First-principles data

Calculations on LuVWO6 (Pna21, no. 33) with r2SCAN+U yield a shear modulus of elasticity of 94 GPa and an E of 241 GPa.